First-principles data

When Cl_C–C_Si in 4H-silicon carbide (4H polytype, charge 0, spin 1/2, on the hexagonal site of C and the quasi-cubic site of Si, about Cs symmetry, nucleus: C with 4 Si at 1.83 to 1.91 Å, 1.83 Å from the atom with the most spin, mean of 2 alike) is calculated with DD-PBE0 on HSE06 geometries, the isotropic ¹³C hyperfine coupling a is 23.2 MHz, the axial ¹³C hyperfine coupling b (A∥ = a + 2b) is 2.09 MHz and the net spin on the atom (in its Voronoi cell) is 0.031 electrons.
When C2H6 on Al/Cu-terminated η2-CuAl(001) (axis setting b < c < a) is calculated with detailed balance with unit sticking on optB88-vdW//rev-vdW-DF2 (remark: the same calculation in rev-vdW-DF2 missed its lab check on binding energies), the log10 of the desorption rate constant in s⁻¹ (200 °C) is 11.2, the log10 of the desorption rate constant in s⁻¹ (300 °C) is 11.5 and the log10 of the desorption rate constant in s⁻¹ (400 °C) is 11.7.
We ran PBEsol ΔSCF on r2SCAN+rVV10 geometries on an N atom (in C4H12NSi; bonded to 2 C and Si) of the adsorbed product of the step Si-H* + SiH2(NEt2)2 → Si-SiH2(NEt2)* + HNEt2 on hydrogen-passivated Si0.5Ge0.5(100)-2×1 surface (one H on each dimer atom) (coverage 0.82 × 10¹⁴ cm⁻²) (remark: not checked against measurements; one random arrangement of the alloy; the product may have lower forms) and found that its core-level N 1s binding-energy shift (relative to N bonded to 2 C and Si in gaseous SiH2(NEt2)2) is -0.81 eV.
When the polar dissociation of gaseous PH2(NiPr2) under electron impact (negative ion: PH2⁻, positive ion: rearranged NiPr2⁺) is calculated with ωB97M-V//ωB97X-D3(BJ) (remark: not checked against measurements), the thermochemical threshold energy at 0 K is 6.13 eV.
When an O atom (neighbours Ga at 1.85 Å (which has 4 O), In at 2.01 Å (5 O), In at 2.09 Å (5 O)) in amorphous multicomponent oxide with In, Ga and Zn cations in a mole ratio of 1:2:1 (defect-free, melt-quenched sample 5, broadened by 1 eV, energy scale aligned to the experimental peak of ZnO) is calculated with LAK with a full core hole on r2SCAN geometries (remark: such values missed their lab check; a learned potential made the glass), the onset of the O K-edge absorption (where the cross-section reaches 0.25 Mb) is 532.03 eV, the centroid of the O K-edge absorption (over 528 to 548 eV) is 538.87 eV, the peak energy of the O K-edge absorption (1st of 3 peaks) is 534.4 eV, the peak energy of the O K-edge absorption (2nd of 3 peaks) is 537.3 eV and the peak energy of the O K-edge absorption (3rd of 3 peaks) is 543.6 eV.
When an O atom (bonded to 2 Ga and 2 Zn at 1.83 to 2.14 Å) in amorphous Ga-Zn oxide (Ga:Zn = 1:2) (defect-free, quenched sample 5) is calculated with r2SCAN (remark: such values missed their lab check; a learned potential made the glass; the sign means little, as η is near 1), the quadrupole coupling C_Q of ¹⁷O is 1.80 MHz and the field-gradient asymmetry η is 0.91.
When Ir diffusion by exchange with a vacancy in NbSi2 (niobium disilicide) (space group P6222) (substitutional on the Nb site, paired with a Nb vacancy, chemical potentials limited by the elemental phases or spontaneous vacancy formation, competing compounds neglected) is calculated with optB86b-vdW on r2SCAN geometries (remark: the same calculation in r2SCAN missed its lab check; an upper bound; diffusion in real samples may be far faster), the activation energy of diffusion with equilibrium vacancies (Nb-rich) is 8.08 eV and the activation energy of diffusion with equilibrium vacancies (Si-rich) is 6.49 eV.
We ran dielectric-dependent range-separated hybrid r2SCAN on an adatom of Pd on free-standing monolayer 1T-ZrSe2 and found that its most stable charge with Fermi level in mid gap is 0.00 e and its only stable charge is 0.00 e.
We ran DD-r2SCAN on V_O–Si_Al in rhombohedral lanthanum aluminate (lowest-energy configuration for each charge state) (remark: rough, as the host's stress is far from linear; the pair may not be bound; the supercell may bias an open shell's anisotropy; not checked against measurements) and found that its slope of the formation energy with tensile biaxial strain in the (001) plane (charge +2, Fermi level at the valence band top) is 92 meV/%, its slope of the formation energy with tensile strain under uniaxial stress along [100] (charge +2, Fermi level at the valence band top, minimum over orientations) is -5 meV/% and its slope of the formation energy with tensile strain under uniaxial stress along [100] (charge +2, Fermi level at the valence band top, maximum over orientations) is 36 meV/%.
When the gas-phase dissociative electron attachment e⁻ + ScCp2(SiH3) → ScCp(SiH3)⁻ + Cp is calculated with PBE0-D3(BJ)//ωB97X-D3(BJ) (remark: not checked against measurements; a ground state's spin is unsure), the thermochemical threshold energy at 0 K is 3.63 eV.
We ran RPBE//r2SCAN+rVV10 on the reaction Zr(CF3COO)2* + 2 F* → Zr vacancy + ZrF2(CF3COO)2(g) at a top Zr atom (originally bonded to 6 F) on β-ZrF4(100) (1.54 nm² cell) (remark: not checked against measurements) and found that its desorption energy of the etch product is 0.41 eV.
We ran rev-vdW-DF2//r2SCAN+rVV10 on the ligand transfer F* + Al(C2H5)3 → C2H5* + AlF(C2H5)2, which hands C2H5 to a top Al atom (originally bonded to 3 O and 3 F) on fluorinated α-Al2O3(0001) with 15.3 F/nm² (surface area of 1.37 nm² per cell) (remark: not checked against measurements; a surface atom is also pulled from its site; the product has a lower form) and found that its reaction energy (from the separated reactants to the separated products) is 1.75 eV and its desorption energy of the gaseous product is 1.63 eV.
When the point defect Ag_i in m-hafnium oxide (charge 0, spin 1/2, about C1 symmetry, nucleus: O with 3 Hf at 2.15 to 2.16 Å and 1 Ag at 2.18 Å, 2.18 Å from the atom with the most spin) is calculated with HSE06 (remark: this charge is never the stable one), the isotropic ¹⁷O hyperfine coupling a is -28.6 MHz, the axial ¹⁷O hyperfine coupling b (A∥ = a + 2b) is -13.2 MHz, the net spin on the atom (in its Voronoi cell) is 0.080 electrons, the net s spin on the atom (in its PAW sphere) is 0.004 electrons and the net p spin on the atom (in its PAW sphere) is 0.063 electrons.
When the aqueous cleavage of the Si-N bond of SiF3-N(CH3)2 (a cluster model of SiCN) by OH⁻ (3 further explicit waters, etchant at 1 mol/L, associative path) is calculated with PBE0-D3(BJ)/SMD//B3LYP-D4 (remark: this method missed its lab check; ωB97M-V's Si-N barriers are far below those from measured etch rates), the Gibbs energy barrier at 25 °C (largest rise from the reactants or any minimum reached first) is 48.5 kJ/mol and the log10 of the Eyring rate per bond in s⁻¹ (25 °C, 1 mol/L of etchant) is 4.3.
We ran HSE06 on Li on Ga's site next to a vacancy of O in β-Ga2O3 (space group C2/m) (on the O site with 3 Ga neighbours at a mean 1.91 Å and the Ga site with 6 O neighbours at a mean 2.00 Å, net spin 1 μB at charge -1 and 0 μB at charge -2, in a metastable form at charge -2) (remark: one charge is never the lowest (negative U)) and found that its mass-weighted displacement ΔQ between the charge states (-1/-2) is 5.77 amu^½ Å and its largest displacement of an atom between the charge states (-1/-2) is 0.59 Å.
We ran r2SCAN+rVV10 on a top Ga atom (originally bonded to 3 N and 2 Cl) carrying 2 OCH3 (the surface has 2 Cl fewer) on Cl-covered GaN(0001) having three Cl atoms for each four uppermost Ga (surface area of 1.05 nm² per cell) (remark: a state may be metastable; the polar slab has an unscreened field) and found that its Bader charge of the Ga atom is 1.75 e, its total Bader charge of the ligands is -1.28 e, its outward displacement of the Ga atom is -0.02 Å, its length of the Ga atom's shortest bond to the surface is 1.94 Å and its number of the Ga atom's remaining bonds to the surface is 3.